Q: What does HISS give for nitrogen substituting for oxygen in amorphous indium gallium zinc oxide (In:Ga:Zn = 3:1:2) (relative to half a molecule each of N2 and O2, electron chemical potential at the CBM, O site originally bonded to In at 2.03, 2.05 and 2.08 Å) (remark: a learned potential made the glass; not checked against measurements, and a related check on crystals missed; a single hole may be bound too weakly; one site in one model)?
A: The formation energy (charge 0) is 4.73 eV.

Task: estimate the r2SCAN result for an In atom (bonded to 6 O; 3.55 Å from the defect) at an O vacancy (charge 0; the missing O was bonded to 1 In and 2 Zn; nearest metals In at 1.2 Å, Zn at 2.3 Å, Zn at 2.4 Å, In at 3.0 Å and Zn at 3.1 Å) in amorphous In-Ga-Zn oxide (In:Ga:Zn = 2:1:3) (remark: such values missed their lab check, which had only other elements; a learned potential made the glass; includes a lasting rearrangement of the glass).
Answer: quadrupole coupling C_Q of ¹¹⁵In -130 MHz and field-gradient asymmetry η 0.47

Task: estimate the r2SCAN result for the Σ67 (337)[1-10] symmetric tilt grain boundary in rock-salt TiN.
Answer: radius of the largest interstitial hole, to the nearest nucleus 2.00 Å

Task: estimate the r2SCAN result for a self-supporting film (orientation (110), thickness 5.06 nm) of Cu (Fm-3m) (40 monolayers, 300 K, transport along [1-10], projected onto atomic spheres).
Answer: share of the ballistic conductance (layer 1 from the top) 2.3 %, share of the ballistic conductance (layer 2 from the top) 2.5 %, share of the ballistic conductance (layer 3 from the top) 2.5 %, share of the ballistic conductance (layer 4 from the top) 2.4 %, share of the ballistic conductance (layer 5 from the top) 2.6 % and share of the ballistic conductance (layer 6 from the top) 2.5 %

Task: estimate the PBEsol (partly with r2SCAN force constants) + T-matrix and Boltzmann transport result for boron on the beryllium site (BBe) in wurtzite BeO (charge state -1, off-center B, free-carrier scattering neglected, defect concentration 1×10²⁰ cm⁻³) (remark: the same calculation in r2SCAN missed its lab check on dopants that give free carriers; the defect's scattering is probably a little low).
Answer: lattice thermal conductivity at 300 K (perpendicular to c) 138 W/(m K) and lattice thermal conductivity at 300 K (along c) 161 W/(m K)

Task: estimate the HSE06 on r2SCAN geometries result for an O atom (bonded to 1 In, 1 Ga and 1 Zn; 2.95 Å from the defect) at an O vacancy holding one H (charge +1; as H on metal; the missing O was bonded to 1 In, 1 Ga and 2 Zn; nearest metals Ga at 1.9 Å, Zn at 2.3 Å, Zn at 2.4 Å, In at 2.5 Å and Zn at 3.2 Å) in amorphous InGaZnO4 (remark: such values missed their lab check; a learned potential made the glass).
Answer: quadrupole coupling C_Q of ¹⁷O 5.63 MHz

Task: estimate the transition-state theory on r2SCAN-D4//PBE0-D3(BJ) result for the gas-phase reaction Sn(NMe2)4 + H2O → Sn(NMe2)3(OH) + HNMe2 (remark: not checked against measurements; the reactants first form a complex; the barrier from the reactants' complex may be much higher).
Answer: log10 of the rate per molecule in s⁻¹ under 100 Pa of the co-reactant (200 °C) 4.5, log10 of the rate per molecule in s⁻¹ under 100 Pa of the co-reactant (300 °C) 4.2 and log10 of the rate per molecule in s⁻¹ under 100 Pa of the co-reactant (400 °C) 4.1

Task: estimate the r2SCAN+rVV10 result for oxygen-deficient ferroelectric o-phase HfO2 (Pca2_1), uncompensated, O-site vacancy fraction 6.25% (crossing pathway (O through the cation planes, via Pbcm), uniform ferroelectric switching in a Hf32O60 supercell at zero stress).
Answer: mean travel of the anions relative to the cations 0.697 Å and effective charge of an anion over its travel -2.06 e

Task: estimate the rev-vdW-DF2 on r2SCAN+rVV10 geometries result for the reaction Si-C + HCl → Si-Cl + H-C of one molecule with one Si-C bond in hybrid organosilica glass (SiCOH) with CH2 substituted for one in four bridging oxygens (simulation cell Si32C16O48H32) (for the bond with the lowest-energy transition state found) (remark: barely checked against measurements; the glass is a bond-switching model; probably about 0.2 eV too low, to judge by coupled cluster on molecules).
Answer: activation barrier (from the molecule's lowest state beside the bond) 1.32 eV

Q: What does rev-vdW-DF2//r2SCAN+rVV10 give for ZrCp(NMe2)3 adsorbed on bare α-Al2O3(0001) (coverage 0.73 per nm², reacted: split into ZrC6H18N3 (on Al and O) and C5H5 (on Al), 5 Zr-C bonds opened) (remark: not checked against measurements; other products may be lower)?
A: The reactive adsorption energy from the gas (negative if exothermic) is -5.05 eV.

Q: What does rev-vdW-DF2 give for the reaction AlHCl* → AlCl* + H* on Ni(111) (remark: this method puts whole depositions too far uphill)?
A: The reaction energy (each species adsorbed separately) is -0.88 eV.

Task: estimate the PBEsol result for polar orthorhombic ZrO2 (Pca2₁) with N on 3.12% of anion sites, charge-compensated by vacancies on 1.56% of O sites (fully relaxed Zr32O61N2 supercell).
Answer: mean static permittivity (at fixed strain) 26.3, static permittivity along the long axis a (at fixed strain) 22.8, static permittivity along b (at fixed strain) 27.9 and static permittivity along the polar axis c (at fixed strain) 28.1

Task: estimate the r2SCAN+rVV10//rev-vdW-DF2 result for the surface reaction Rh(CO)4_ads → Rh(CO)3_ads + CO_ads over Rh(111) (remark: this method puts whole depositions too far uphill; a ligand is bound by another atom than usual; the slab's lower magnetic state isn't used).
Answer: reaction energy (each species adsorbed separately) -0.68 eV

Q: What does rev-vdW-DF2 give for surface-bound CH3N on silicon-terminated NiSi2(111)?
A: The shortest bond from adsorbate N to surface Si is 1.88 Å, the shortest bond from adsorbate N to surface Ni is 2.11 Å, the C-H bond length within the adsorbate is 1.10 Å and the C-N bond length within the adsorbate is 1.48 Å.

Task: estimate the PBEsol on rescaled r2SCAN geometries result for an oxygen interstitial defect (O_i) in AlSc (Pm-3m) (O2 partial pressure of 1 bar, provided no compound precipitates) (remark: not checked against measurements; beyond the dilute limit, so only a formal value).
Answer: log10 of the solubility in O atoms per host atom (100 °C) 59.6, log10 of the solubility in O atoms per host atom (400 °C) 31.1 and log10 of the solubility in O atoms per host atom (800 °C) 18.0

Task: estimate the transition-state theory on rev-vdW-DF2//r2SCAN+rVV10 (no better than guessing on published processes) result for the initial uptake of tetrakis(tert-butoxo)hafnium with no inhibitor on bare Cu(111) vs. a-Al2O3 (7.2 OH/nm²) (precursor pressure of 10 Pa) (remark: this method missed its lab check on sticking probabilities; first steps on ideal surfaces, not a film's selectivity; one patch of a glass that a learned potential made; the limits are for a further step that takes 1 s or no time; the slab has a lower form; this approach missed its lab check on selectivity; uptake on Al2O3 is rough).
Answer: lower limit of log10 of the uptake rate on Cu(111) over that on Al2O3 (250 °C) -7.7, lower limit of log10 of the uptake rate on Cu(111) over that on Al2O3 (350 °C) -8.3, upper limit of log10 of the uptake rate on Cu(111) over that on Al2O3 (250 °C) -4.8 and upper limit of log10 of the uptake rate on Cu(111) over that on Al2O3 (350 °C) -4.0

Q: What does transition-state theory on optB88-vdW//r2SCAN+rVV10 give for the reaction O-H* + RuCp2 → O-Ru(C5H5)* + CpH (RuCp2 = bis(cyclopentadienyl)ruthenium) on amorphous SiO2 with 4.1 OH per 100 Å² of surface (1.45 nm² surface unit cell, gas-phase pressure of 10 Pa) (remark: r2SCAN+rVV10 missed its lab check on sticking probabilities; includes a surface proton's move; one patch of a glass that a learned potential made; the reference surface relaxed to a lower form; the slab has a lower form)?
A: The log10 of the reverse rate constant in s⁻¹ (250 °C) is 12.5.

Task: estimate the r2SCAN+rVV10//rev-vdW-DF2 result for the reaction Ru(EtCp)(dmpd)* + O* → Ru(dmpd)* + cyclo[C(CH2CH3)(O)CHCHCHCH]* on Ru(0001) (dmpd: 2,4-dimethylpentadienyl) (remark: this method puts whole depositions too far uphill; an adsorbed state has a lower form, perhaps behind a barrier).
Answer: reaction energy (each species adsorbed separately) -1.08 eV

Q: What does scalar-relativistic r2SCAN give for an isolated pair of neutral He and Re atoms (lowest electronic state found, spin-unrestricted)?
A: The expectation value of S² (0.1 Å apart) is 3.76, the expectation value of S² (0.125 Å apart) is 3.76, the expectation value of S² (0.15 Å apart) is 3.76, the expectation value of S² (0.2 Å apart) is 3.75, the expectation value of S² (0.25 Å apart) is 3.75 and the expectation value of S² (0.3 Å apart) is 3.76.

Task: estimate the B2GP-PLYP-D3(BJ)//ωB97X-D3(BJ) result for dissociative electron attachment to gas-phase HfCl2Br2 yielding HfCl2Br⁻ + Br (remark: not checked against measurements).
Answer: thermochemical threshold energy at 0 K 3.27 eV

Task: estimate the r2SCAN-D4//ωB97X-D3(BJ) result for the gas-phase DI channel e⁻ + TiClBr → 2e⁻ + TiCl⁺ + Br (remark: not checked against measurements).
Answer: thermochemical threshold energy at 0 K 11.54 eV

Q: What does r2SCAN-D4//ωB97X-D3(BJ) give for the gas-phase DEA reaction CI3 + e⁻ → CI2 + I⁻ (remark: not checked against measurements)?
A: The thermochemical threshold energy at 0 K is -1.05 eV.

Task: estimate the scalar-relativistic r2SCAN result for a two-atom system of uncharged N and Br in free space (most stable electronic state found).
Answer: highest occupied orbital energy (0.9 Å apart) -4.25 eV, highest occupied orbital energy (1 Å apart) -4.37 eV, highest occupied orbital energy (1.1 Å apart) -4.60 eV, highest occupied orbital energy (1.2 Å apart) -4.88 eV, highest occupied orbital energy (1.3 Å apart) -5.21 eV and highest occupied orbital energy (1.4 Å apart) -5.58 eV

Q: What does r2SCAN+rVV10 give for W adatom on free-standing 1L 1H-MoS2 with a V_Mo + 3V_S defect complex of adjacent sites, cut from the upper face (relaxed adsorption geometry, approach from above) (remark: this method missed its lab check)?
A: The height above the sheet's mid-plane is -0.04 Å.

Task: estimate the RPBE//rev-vdW-DF2 result for MoO2Br2* dissociation to MoOBr2* + O* at the (110) surface of molybdenum (remark: it probably has a faster way to split; further bonds break past the saddle).
Answer: activation barrier from the adsorbed reactant 0.33 eV and energy of the transition state relative to the gas-phase reactant -2.97 eV

Q: What does HSE06 give for an adatom of Pd on free-standing pentagonal monolayer PdS2 (remark: a charge is only barely stable)?
A: The most stable charge with Fermi level in mid gap is 0.00 e, the highest stable charge is 1 e and the lowest stable charge is -1 e.

Task: estimate the RPBE//rev-vdW-DF2 result for the reaction 2 Ni(CH2CHCH2)2(g) + 3 Al(CH3)3(g) → Ni2Al3(s) + 21/2 C2H2(g) + 13 H2(g) (remark: this method missed its lab check, putting depositions too far uphill).
Answer: electronic reaction energy 22.82 eV, reaction free energy with each gas at 1 bar (200 °C) 8.92 eV, reaction free energy with each gas at 1 bar (300 °C) 6.62 eV and reaction free energy with each gas at 1 bar (400 °C) 4.29 eV

Q: What does B2GP-PLYP-D3(BJ)//ωB97X-D3(BJ) give for the gas-phase electron-impact dissociative ionization CH3CHF2 + e⁻ → CHF2CH2⁺ (rearranged) + H + 2e⁻ (parent molecule: 1,1-difluoroethane) (remark: this method's mean absolute error is over its lab check's limit)?
A: The thermochemical threshold energy at 0 K is 11.94 eV.

Q: What does optB86b-vdW on r2SCAN geometries give for copper on the titanium site (CuTi) in TaTiN2 (I41/amd) (chemically ordered alloy) (remark: not checked against measurements)?
A: The solution energy (against bulk Cu and bulk Ti) is 4.12 eV.

Q: What does PBEsol give for layered hexagonal Al0.75Sc0.25N alloyed with La (8.33% of the cation sublattice), flat layers imposed (epitaxially strained to the (0001) plane of the wurtzite phase at +3% biaxial strain, single Al32Sc12La4N48 SQS) (remark: not checked against measurements)?
A: The energy relative to the wurtzite film is 135.9 meV per formula unit.

Q: What does harmonic transition-state theory on rev-vdW-DF2 give for the reaction NH3* + F* → NH2* + HF* on W(110) (remark: this method missed its lab check on barriers)?
A: The log10 of the backward rate constant in s⁻¹ (300 °C, per site at unit coverages) is 9.3.

Q: What does RPBE-D3//r2SCAN+rVV10 give for TaCl5 adsorbed on NH2/NH3-terminated AlN(0001), 3 NH2 and 1 NH3 per 4 top Al atoms (coverage 1.00 × 10¹⁴ cm⁻², molecular state) (remark: not checked against measurements; the slab has an unscreened polarization field)?
A: The adsorption energy (negative if bound) is -0.68 eV.